First-principles data

r²SCAN+SOC gives Mg₃SnTe₄ (I4̄2m, #121) (remark: doubtful: it includes the strain energy of another functional's geometry) an E_form of -0.7 eV/atom.

optB88-vdW predicts that Ti₃Os (Immm, #71) has an E_form of -0.4 eV/atom.

optB88-vdW gives MnFeInGa (Pmmm, #47) an E_form of 0.2 eV/atom.

PET-OMat-S (machine-learned potential) predicts that IrAl₃ (P3̄m1, #164) has an E_form of -0.3 eV/atom.

DFT-LDA gives CsRbK2OI2 (I4mm) an E_form of -1.6 eV/atom.

r2SCAN meta-GGA gives Cd4SSe3 (Cm) an E_form of -0.8 eV/atom.

MS-B86bl gives Zr₃InN (Pm3̄m, #221) an E_form of -0.9 eV/atom.

SevenNet-l3i5 (machine-learned potential) gives AuNiS₂ (R3̄m, #166) an E_form of -0.2 eV/atom.

AM05 gives GeGa₂O₄ (Ama2, #40) (remark: doubtful: it includes the strain energy of another functional's geometry) an E_form of -1.6 eV/atom.

GGA-PBEsol predicts that PbHg₄SeTe₄ (R3m, #160) has an E_form of -0.1 eV/atom.

r2SCAN meta-GGA gives ZrTaC (R3m, #160) an E_form of -0.6 eV/atom.

r2SCAN meta-GGA gives TiTa₃Nb₂C₃ (P3m1, #156) an E_form of -0.7 eV/atom.

HSE06 hybrid DFT gives Mo₃HfCN₃ (P4mm, #99) (remark: doubtful: it includes the strain energy of another functional's geometry) an E_form of -0.4 eV/atom.

SevenNet-l3i5 (machine-learned potential) predicts that SnGe₂O₆ (P3̄1m, #162) has an E_form of -1.6 eV/atom.

MACE-MPA-0 (machine-learned potential) gives Zr₃B₄ (Immm, #71) an E_form of -0.8 eV/atom.

r2SCAN meta-GGA gives RbNiBiF₆ (P3, #143) an E_form of -2.5 eV/atom.

r2SCAN meta-GGA gives V3Ru (Pm-3n) an E_form of -0.3 eV/atom.

r2SCAN meta-GGA gives SrCdSi (P6₃/mmc, #194) an E_form of -0.4 eV/atom.

r2SCAN meta-GGA predicts that LaIrNi (Imma, #74) has an E_form of -0.6 eV/atom.

HSE06 hybrid DFT predicts that BaCuP (P6₃/mmc, #194) (remark: doubtful: it includes the strain energy of another functional's geometry) has an E_form of -0.9 eV/atom.

N12 gives Al₃GaN₂As₂ (Cmm2, #35) an E_form of -0.3 eV/atom.

HSE06 hybrid DFT gives Sr2CdB2O6 (C2/m) an E_form of -2.6 eV/atom.

optPBE-vdW gives PtGeTe (Pmn2₁, #31) an E_form of -0.4 eV/atom.

RPA@r²SCAN predicts that MgTiF₆ (R3̄, #148) (remark: doubtful: it includes the strain energy of another functional's geometry) has an E_form of -3.6 eV/atom.